First-principles data

Formula; System; Method; Remark; Result
clean (-111) surface of monoclinic HfO2; ordered monolayer of the amine C8H19N (R-NH2 → RNH2*, R = octyl), 4.58 molecules per square nanometre, with 2 in the computational cell; optB88-vdW on rev-vdW-DF2 geometries; "this kind of calculation missed its lab check; such changes were mostly too negative"; change in work function after coating, taken as the vacuum-level step with band bending neglected -2.73 eV
pristine Cu(111); ordered monolayer of the phosphonic acid C12H27O3P (R-PO(OH)2 → RPO3* + H2, R = dodecyl), 5.21 molecules per square nanometre, with 2 in the computational cell; rev-vdW-DF2; "this kind of calculation missed its lab check; such changes were mostly too negative; includes a rearrangement of the surface; without spin, though the layer may be magnetic"; work function shift relative to the uncoated surface -0.61 eV
bare α-Al2O3(0001); ordered monolayer of the thiol C12H23F3S (R-SH → RS* + H*, R = 12,12,12-trifluorododecyl, H* on a surface anion), 2.56 molecules per nm², 1 per cell; BEEF-vdW on rev-vdW-DF2 geometries; "this kind of calculation missed its lab check; such changes were mostly too negative"; change in work function after coating, taken as the vacuum-level step with band bending neglected 1.40 eV